{"compound": "MgAl2 intermetallic", "space_group": "#63", "system": "neutral Mg monovacancy (V_Mg), 36-atom supercell, Al-rich conditions", "method": "r2SCAN", "remark": "doubtful: it includes the strain energy of another functional's geometry", "defect formation energy [eV]": 0.91}
{"compound": "NiCuAl intermetallic", "space_group": "#156", "system": "neutral Ni on the Cu site (Ni_Cu), 27-atom cell, chemical potentials of the pure elements", "method": "PBEsol", "defect formation energy [eV]": -0.26}
{"compound": "ordered Ta0.25Nb0.75N", "space_group": "#25", "system": "neutral N monovacancy (V_N) (next to 5 Nb and 1 Ta), 32-atom cell, chemical potentials of the pure elements", "method": "PBEsol", "defect formation energy [eV]": 3.10}
{"compound": "magnesium gallium aluminum oxide Mg2GaAl3O8", "space_group": "#1", "system": "neutral Ga on the Al site (Ga_Al) (site 2 of 3), 28-atom cell, chemical potentials of the pure elements", "method": "PBEsol", "remark": "doubtful: it relaxed to a cell whose proportions differ from the given one's by over 8%", "defect formation energy [eV]": 3.17}